Crystal  Case  Method  Remark  Result
amorphous indium gallium zinc oxide with an atomic ratio of In:Ga:Zn = 2:3:1  Zn atom (bonded to 3 O; to 4 O without the defect; 3.19 Å from the defect) at interstitial H (charge -1; as a hydroxyl; nearest metals Ga at 2.3 Å, In at 2.8 Å, In at 2.8 Å, In at 2.9 Å and Ga at 2.9 Å)  r2SCAN  not checked against measurements; a learned potential made the glass; metals trap two of the electrons, and in HSE06 such forms are almost never as stable as charge +1; includes a lasting rearrangement of the glass; without the cell's charged background, about 0.2 eV higher per unit of positive charge; with the core hole its sign may differ  initial-state chemical shift of the Zn 1s binding energy from its mean in the defect-free film 1.04 eV; defect-induced initial-state shift in the Zn 1s binding energy of the same atom 0.78 eV
isolated neutral Lu–Re diatomic system  lowest-energy electronic state found  scalar-relativistic r2SCAN  -  splitting between the two lowest-energy electron configurations found (R = 0.4 Å) 0.60 eV; splitting between the two lowest-energy electron configurations found (R = 0.45 Å) 0.40 eV; splitting between the two lowest-energy electron configurations found (R = 0.5 Å) 0.06 eV; splitting between the two lowest-energy electron configurations found (R = 1.5 Å) 0.81 eV; splitting between the two lowest-energy electron configurations found (R = 1.6 Å) 0.09 eV; splitting between the two lowest-energy electron configurations found (R = 1.8 Å) 0.55 eV
(0001) facet of hexagonal wurtzite ZnO hydroxylated to 5.6 bridging OH sites per nm²  band of the bend of OH bonded to three Zn (the higher in wavenumber of 2 such; 4 modes per cell) at the reacting site before the step O-H* + HfCl4 → O-HfCl3* + HCl, A_cell = 1.1 nm²  PBEsol  not checked against measurements; the slab has an unscreened polarization field  out-of-plane IR intensity per cell 2.6 km/mol
4H-SiC(0001) (top Si atoms each bonded to one H) after replacing 6.1 H/nm² with I  A = 0.98 nm² per surface cell  r2SCAN+rVV10  from a provisional projection; on the hexagonally stacked one of this polytype's two terraces  ICOHP(I-Si), mean for added I bonded to 1 Si -5.42 eV; average I–Si ICOBI of added I atoms coordinated to 1 Si 0.91
an extra Ru atom in amorphous sp²-bonded BN  charge 0, mean over cells  r2SCAN  the glass is a bond-switching model  Bader charge of ruthenium (Ru) at the beginning of the diffusion hop 0.48 e; net spin moment at the start of migration 1.3 μB; NN distance of Ru (initial state, IS, of the migration path) 2.07 Å; lattice strain energy of the amorphous network before the migration jump 0.99 eV
wurtzite Zn0.67Mg0.33O(0001) film sandwiched between C-terminated TaC(111) electrodes under short-circuit conditions  monodomain ordered-alloy ferroelectric (zigzag minority-cation chains) 8 cation layers thick, B1 TaC constrained to its in-plane lattice, abrupt interfaces  PBEsol on r2SCAN+rVV10 geometries  not checked against measurements; a band edge is near the Fermi level in r2SCAN+rVV10, so carriers may spill into the film  through-thickness electric field in the film (positive along P, negative against it) 9.3 MV/cm
the gas-phase dissociative ionization e⁻ + CoCp(CO)(SMe2) → CoCp(CO) + Me2S⁺ + 2 e⁻  -  PBE0-D3(BJ)//ωB97X-D3(BJ)  not checked against measurements; the double hybrid and the other functionals disagree; a ground state's spin is unsure  0 K thermochemical threshold energy 9.09 eV
reaction AlCl3* → AlCl2* + Cl* on Al-terminated γ-TiAl(110) precovered with 6.6 I per nm²  lateral cell area: 1.37 nm²  r2SCAN+rVV10//rev-vdW-DF2  the same calculation in rev-vdW-DF2 missed its lab check on clean surfaces' barriers; the surface itself rearranges; the barrier may be far too high, as the path may not begin at the reactant's lowest pose; may include a further rebuilding of the surface; the slab's lower magnetic state isn't used  ETS − EIS, with the adsorbed reactant as initial state 0.93 eV
NH3 on Ir(211) in the presence of preadsorbed acac (1.6 ligands/nm²)  1.82 nm² cell, acac: acetylacetonate  rev-vdW-DF2  this method missed its lab check on clean surfaces; the layer rearranges into a lower form than its reference; the search may have missed a lower arrangement of the layer; the clean surface's cell may differ in width  adsorption energy relative to that on the clean surface (positive = destabilized) 0.01 eV
CH3O on EtCp-precovered Rh(211) (1.7 EtCp/nm²)  lateral cell area: 1.78 nm²  r2SCAN+rVV10//rev-vdW-DF2  the same calculation in rev-vdW-DF2 missed its lab check on clean surfaces; the slab's lower magnetic state isn't used; the clean surface's cell may differ in width  adsorption energy relative to that on the clean surface (positive = destabilized) 0.01 eV
HfO2 (amorphous) between the (111) faces of two platinum electrodes  interstitial N (0.9 Å outside the electrode's outer plane; nearest its centre are N at 0.0 Å, Pt at 2.0 Å and Pt at 2.0 Å) in a stack  PBEsol on r2SCAN geometries  atoms' shifts narrowly missed their lab check; one small model of the interface; the stack has a lower, rebuilt form  defect-induced Pt 4f core-level binding energy shift (initial-state approximation, single atom at 2.0 Å from the defect centre, lower-valued of 2 groups there) 0.41 eV; initial-state contribution to the defect-induced Pt 4f binding-energy shift ΔEB, averaged over 2 atoms 2.0 Å from the defect center (algebraically higher of 2 distinct shifts at that distance) 0.50 eV; initial-state contribution to the defect-induced Hf 4f binding-energy shift of an atom 2.2 Å from the defect's center -0.28 eV; initial-state contribution to the defect-induced O 1s binding-energy shift of an atom 2.8 Å from the defect's center -0.21 eV; initial-state contribution to the defect-induced O 1s binding-energy shift of an atom 2.9 Å from the defect's center -0.08 eV; initial-state contribution to the defect-induced O 1s binding-energy shift of an atom 3.0 Å from the defect's center -0.12 eV
AlN(0001), with three F for every four top Al atoms  surface Al atom (bonded to 3 N, and to C of the adsorbate; 1.7 Å below the adsorbate-free surface's top heavy atom; Al-N 1.88 Å, Al-adsorbate C 2.13 Å) beside intact adsorbed GaMe3, coverage 1.00 per nm²  r2SCAN ΔSCF on r2SCAN+rVV10 geometries  its lab check passed, but had no case like this; the slab has an unscreened polarization field; at best metastable, as a reacted form is lower; a bond of the surface opens  final-state relaxation term in BE(Al 2p3/2) − BE(substrate Al 2p3/2) 0.11 eV
Ge(100)-p(2×2) (clean, buckled dimers)  Cl atom (bonded to Mo, and to Ge of the surface; one of 4 alike) of intact adsorbed MoOCl4, adsorbate coverage of 0.78 per nm²  r2SCAN on r2SCAN+rVV10 geometries  at best metastable, as a reacted form is lower  ground-state partial charge on Cl from Bader analysis -0.58 e; Bader charge of Cl with the core hole (hole charge included) 0.01 e; adsorbate Bader electron gain in the core-hole state (overstates charge transfer) 0.33; spread of the Cl 2p3/2 initial-state shifts across like atoms (highest minus lowest) 0.19 eV
amorphous indium gallium zinc oxide with an atomic ratio of In:Ga:Zn = 1:3:2  O atom (bonded to 2 In and 2 Zn; 3.60 Å from the defect) at interstitial H (charge +1; as a hydroxyl; nearest metals Zn at 2.4 Å, In at 2.5 Å, Zn at 2.6 Å, Ga at 2.8 Å and Zn at 3.5 Å)  r2SCAN  not checked against measurements; a learned potential made the glass; without the cell's charged background, about 0.2 eV higher per unit of positive charge; with the core hole its sign may differ  initial-state chemical shift of the O 1s binding energy from its mean in the defect-free film -0.38 eV; defect-induced initial-state shift in the O 1s binding energy of the same atom 0.15 eV
gas-phase protolysis Ir(CH2CHCHCH2)Cp + HCOOH → Ir(CH2CHCHCH2)(HCOO) + CpH  -  PBE0-D3(BJ)//ωB97X-D3(BJ)  the same calculation in ωB97M-V missed its lab check on transition metals' reaction enthalpies  molar reaction enthalpy ΔrH at T = 298 K 128.7 kJ/mol
Ga(OH)2F + H2O → Ga(OH)3 + HF (gas-phase protonolysis)  -  ωB97M-V//ωB97X-D3(BJ)  -  molar reaction enthalpy ΔrH at T = 298 K 26.2 kJ/mol; ΔrG(100 °C, 1 bar) 30.8 kJ/mol; ΔrG(200 °C, 1 bar) 31.8 kJ/mol; ΔrG(300 °C, 1 bar) 32.7 kJ/mol; ΔrG(400 °C, 1 bar) 33.5 kJ/mol